Computed values

cubic Ag$_{3}$Li (#221) by r2SCAN meta-GGA -> heat of formation -0.1 eV per atom
rhombohedral N$_{2}$Y$_{3}$ (#166) by optB86b-vdW -> heat of formation -1.5 eV per atom
Mg3Hg12RuS16 (I-43m) by r2SCANh -> heat of formation -0.5 eV per atom
tetragonal FPrSe (#129) by r2SCAN+rVV10 -> heat of formation -3.3 eV per atom
triclinic Bi$_{3}$O$_{7}$Sb (#2) by r2SCAN meta-GGA -> heat of formation -1.4 eV per atom
hexagonal C$_{18}$CrRh$_{17}$V$_{36}$ (#187) by r2SCAN meta-GGA -> heat of formation -0.5 eV per atom
tetragonal Al$_{2}$CuV (#123) by r2SCAN meta-GGA -> heat of formation -0.2 eV per atom
triclinic Al$_{7}$Be$_{8}$MnN$_{24}$Si$_{8}$ (#1) by r2SCAN meta-GGA -> heat of formation -1.4 eV per atom